{"formula": "gamma-Sr2GeSe4", "xc": "r2SCAN+rVV10", "n(Ge 4s) per atom summed over filled states": 1.3, "Ge 4s-band center vs. VBM (occupied states) [eV]": -9.04, "n(Ge 4p) per atom summed over filled states": 2.3, "n(Se 4p) per atom summed over filled states": 4.9, "Se 4p-band center vs. VBM (occupied states) [eV]": -1.57}
{"formula": "YPd4Au", "sg": "F-43m, No. 216", "xc": "r2SCAN", "remark": "metallic, and in good metals electrons carry most of the heat", "bulk/shear modulus ratio": 2.65, "vl [km s⁻¹]": 4.44, "transverse acoustic velocity [km s⁻¹]": 2.22, "mean sound velocity vm [km s⁻¹]": 2.50, "Debye temperature [K]": 287, "lower limit of lattice thermal conductivity [W/mK]": 0.74}
{"formula": "C7H15ClN2O4", "sg": "P1, No. 1", "xc": "HSE06", "calculated bandgap [eV]": 6.35}
{"formula": "LaIrPtIn5", "sg": "Imm2, No. 44", "xc": "r2SCAN", "ε2^inter(3 eV)": 15, "ε2^inter(5 eV)": 7.6}
{"formula": "Pd2Zn5", "sg": "P4/mbm, No. 127", "xc": "r2SCAN", "plasma energy [eV]": 7.14, "vF,rms [×10⁵ m/s]": 9.14, "ρ0λ product [×10⁻¹⁶ Ω m²]": 9.73, "minimum plasma energy ħω_p [eV]": 5.74, "maximum Drude plasma frequency [eV]": 7.74, "ρλ along the most favorable axis [×10⁻¹⁶ Ω m²]": 8.48}
{"formula": "ordered Zr0.5Ti0.5Nb7", "sg": "Cmmm, No. 65", "xc": "r2SCAN", "ε2^inter(0.5 eV)": 125, "ε2^inter(0.75 eV)": 50, "ε2^inter(1 eV)": 25, "ε2^inter(1.25 eV)": 19, "ε2^inter(1.5 eV)": 16, "ε2^inter(2 eV)": 16}
{"formula": "ZnIn2SnCl6", "sg": "P1", "xc": "r2SCAN+rVV10", "closest Zn–Cl contact distance [Å]": 2.23, "closest Sn–Cl contact distance [Å]": 2.47, "closest In–Cl contact distance [Å]": 2.84}
{"formula": "CaV4O8", "sg": "Cm", "xc": "r2SCAN+U shifted to the HSE06 gap", "calculated offset of the absorption onset above the band gap [eV]": 0.17, "direct absorption edge (α = 10 μm⁻¹) [eV]": 1.58, "coefficient of direct absorption for 589 nm light [per μm]": 19, "ideal PCE at 0.5 μm absorber thickness (direct transitions only) [%]": 27.5}
{"formula": "Ca2Cu3Ge5", "sg": "Ibam, No. 72", "xc": "r2SCAN", "mean ε2 over 800–2500 nm (interband only, no Drude term)": 32}
{"formula": "sillenite Bi12ZnO20", "xc": "r2SCAN", "closest Zn–O contact distance [Å]": 1.99, "closest Bi–O contact distance [Å]": 2.07}
{"formula": "Ca3Cr2O8", "sg": "C2, No. 5", "xc": "r2SCAN+U", "conduction-band effective mass along c [m_0]": 5.3, "electron effective mass m* parallel to the reciprocal axis a* [m_0]": 8.9, "electron m* (∥ b) [m_0]": 18}
{"formula": "Ba3Pd2In3", "sg": "Cmcm, No. 63", "xc": "r2SCAN", "Pd-site Vzz [×10²¹ V/m²]": -7.33, "(Vxx − Vyy)/Vzz at the Pd site": 0.64, "Pd quadrupolar coupling constant CQ (absolute value) [MHz]": 117, "highest-frequency Pd NQR line [MHz]": 32.8}